## Au5Ag4In2 [Pbam]
HSE06 results
density of states within about 0.4 eV of the Fermi level: 0.216 states/eV per atom

## Pb5GeSe6 [#189]
PET-OMat-S (machine-learned potential) results
volume: 29.0 Å³/atom

## Sc5AlN6 [#65]
PET-OMAD-S (machine-learned potential) results
remark: without LO-TO splitting
highest zone-center phonon: 648 cm-1

## Pt7Al [Fm-3m], neutral Pt vacancy (next to 2 Al and 10 Pt), 32-atom cell
r²SCAN results
mean outward shift of the defect site's first shell of neighbours: -0.071 Å
largest shift of a host atom: 0.087 Å

## LaMnSbO6 [P312], (11-20) surface, 10.2 Å film
HSE06 results
theoretical band gap: 3.16 eV

## K5AuO2Te [#123]
r2SCAN+rVV10 results
theoretical band gap: 1.40 eV

## Zn3S2Te [P3m1]
LDA results
elastic constant C33: 134.0 GPa
elastic constant C44: 26.78 GPa
Poisson's ratio (Hill average): 0.305

## Sc2HfNiCu2Al3 [Amm2], (010) surface, 12.0 Å film
r2SCAN+rVV10 results
theoretical band gap: 0.00 eV

## Mg3YSc3(0001) [#176], 10.5 Å film
r2SCAN+D3(BJ)-ATM results
density of states within about 0.2 eV of the Fermi level: 1.602 states/eV per atom

## SrNi2In2(1 1 0) [#12], 11.4 Å film
PBEsol results
theoretical band gap: 0.00 eV

## YNiSn(10-10) [#189], 18.7 Å film
r²SCAN results
mean distance to the nearest neighbour: 2.747 Å
distance between the film's outermost nuclei: 17.38 Å
shortest distance between two atoms: 2.609 Å

## Ag15In4Sb [P4/mmm], neutral In vacancy (site 2 of 2), 40-atom cell
r²SCAN results
mean outward shift of the defect site's first shell of neighbours: -0.050 Å
largest shift of a host atom: 0.090 Å